Computed values

PBEsol predicts that the (010) surface of PbSnS2 (Amm2) (4.1 Å film) has a VBM depth below vacuum of 4.94 eV.
HSE06@PBE gives HfSi2N4 (R3m) a theoretical band gap of 3.50 eV.
PBE predicts that a (110)-oriented surface of PbSnO$_2$ (Imma) (5.9 Å thick) has a specific surface energy of 0.37 J/m2.
PBEsol gives a (001)-oriented surface of LaMnSi$_2$ (Cmcm) (4.0 Å thick) a work function Φ of 3.57 eV.
PBE gives a (110)-oriented surface of BaFe$_2$S$_3$ (Cmcm) (13.6 Å thick) (remark: doubtful) a mean nearest-neighbour distance of 2.339 Å, a film thickness t from the outermost nuclear positions of 12.31 Å and a minimum atomic pair distance r$_{min}$ of 2.154 Å.
HSE06 predicts that SnO (tin monoxide) (Pmn2$_1$) has a theoretical lowest direct bandgap of 2.773 eV. When SnO (P4/nmm) is measured, the smallest direct gap is 2.27 eV.
LDA predicts that the (100) surface of ZrO2 (P42/nmc) (5.3 Å film) has a theoretical lowest direct bandgap of 2.469 eV. Experimentally, ZrO2 (tetragonal, P42/nmc) has a smallest direct gap of 5.87 eV (film, nanostructure, 5 nm layers in Al2O3 nanolaminate, Al2O3 absorption subtracted, optical transmission and reflection).
PBE gives a (010)-oriented surface of Cd$_2$SnO$_4$ (cadmium stannate) (Pbam) (14.9 Å thick) a VBM depth below vacuum of 5.85 eV.
PBE gives Zr4Al2SbP (Pm) a formation energy from the elements of -0.73 eV/atom.
PBE+D3(BJ) predicts that a neutral Se-on-Mo antisite (next to 6 S) in Sn2Mo2S7Se (Pm) (24-atom cell, from the pure elements) has a formation energy of 3.41 eV.
SevenNet-l3i5+D3(BJ) (machine-learned potential) predicts that WMoSe4 (Cc) has a formation energy from the elements of -0.64 eV/atom.
PBEsol predicts that a (100)-oriented surface of Cs$_3$BrI$_2$ (Cmmm) (6.3 Å thick) has a specific surface energy of 0.12 J/m2.
PBE+D3(BJ) gives a sheet of SnGeSe4 (P2/m) (3 layers) (remark: doubtful) a mean density of states in a window of roughly ±0.2 eV centred on E$_F$ of 0.111 states/eV per atom.
PBE gives a (100)-oriented surface of WGeSi (I4mm) (6.5 Å thick) a work function Φ of 4.83 eV.
GFN1-xTB (tight binding) predicts that simple cubic Ge (Pm-3m) has a mean density of states in a window of roughly ±0.4 eV centred on E$_F$ of 0.484 states/eV per atom.
PET-OMat-S (machine-learned potential) predicts that SnGe (R3m) has a volume per atom of 30.3 Å³/atom.
PBE predicts that O substituting for N (site 1 of 2) in orthorhombic MgSiN2 (Pna21) (6.25% O) has a theoretical widest gap in the density of states around E$_F$ of 3.472 eV and a theoretical energy separation between the highest filled and lowest empty states of 0.000 eV. Experimentally, undoped MgSiN2 (Pna21) has a band gap of 5.6 eV (X-ray emission and absorption).
PBE gives substitutional Li on the Ni site ($\mathrm{Li_{Ni}}$) in Fe$_3$Co$_2$Ni (P$\bar{3}$m1) (1 out of 6) a length of lattice vector a of 4.019 Å, a lattice parameter c of 4.933 Å, an average of the 8 shortest interatomic distances from the doping site of 2.463 Å and a volumetric strain based on volume per atom of -0.086 %.
LAK predicts that a (001)-oriented surface of monoclinic silver carbonate (10.0 Å thick) has a CBM depth below vacuum of 4.89 eV.
PBE+D3 predicts that the (100) surface of Cd2ZnS2Se (I-4m2) (8.1 Å film) has a CBM depth below vacuum of 4.11 eV.
r²SCAN+D3(BJ)-ATM gives an isolated sheet of CaBiS$_2$F (P4/nmm) (1 monolayer) a theoretical band gap of 1.00 eV.
PBEsol predicts that Si$_6$GeC$_5$ (Cm) has a ρ of 3.428 g/cm3, a mean nearest-neighbour distance of 1.832 Å, a length of lattice vector a of 5.650 Å, a unit-cell parameter b of 9.764 Å, a lattice parameter c of 5.638 Å and an interaxial angle β in the conventional cell of 110.3 °.
PBEsol predicts that Al3BP4 (P-43m) has a ρ of 2.489 g/cm3, a mean nearest-neighbour distance of 2.161 Å, a length of lattice vector a of 5.240 Å, an average bond length from B to its 4 closest atoms of 2.046 Å and an average bond length from Al to its 4 closest atoms of 2.353 Å.
PBE predicts that Hf$_2$TiCN$_2$ (I4/mmm) has a length of lattice vector a of 3.158 Å, a lattice parameter c of 13.71 Å, a ρ of 10.80 g/cm3, a mean nearest-neighbour distance of 2.213 Å and a minimum atomic pair distance r$_{min}$ of 2.191 Å.
HSE06@PBE gives an isolated sheet of 1T-tin diselenide (4L) a theoretical band gap of 1.13 eV. When bulk SnSe2 (CdI2 type (C6), P-3m1) is measured, the band gap is 1.0 eV (indirect).
SevenNet-0 (machine-learned potential) predicts that Fe3Ni2 (C2/m) has a formation energy from the elements of -0.01 eV/atom.
LDA predicts that an isolated sheet of ordered WSe$_{1.5}$Te$_{0.5}$ (Pmc2$_1$) (1 monolayer) has a cleavage energy of 0.35 J/m2.
PBEsol predicts that a thin (001)-oriented layer of CoSi (cobalt monosilicide) (~9 Å thick, outermost Co replaced by Fe) has a work function Φ of 4.53 eV.
BLYP gives PdSe2 (Pa-3) a mean density of states in a window of roughly ±0.4 eV centred on E$_F$ of 0.565 states/eV per atom.
r²SCAN predicts that a (100)-oriented surface of HfMoSi (Pnma) (10.4 Å thick) (remark: doubtful: it includes the strain energy of another functional's geometry) has a specific surface energy of 3.14 J/m2.
r²SCAN predicts that a (001)-oriented surface of AgAl$_3$ (P2/c) (12.1 Å thick) (remark: doubtful) has a mean density of states in a window of roughly ±0.2 eV centred on E$_F$ of 0.384 states/eV per atom.
PBEsol predicts that substitutional Ga on the Sn site ($\mathrm{Ga_{Sn}}$) (site 1 of 2) in PbSn$_4$Se$_5$ (I4/mmm) (x_Ga = 25%) has a length of lattice vector a of 4.168 Å, a lattice parameter c of 29.60 Å, an average of the 6 shortest interatomic distances from the doping site of 2.924 Å and a volumetric strain based on volume per atom of -3.712 %.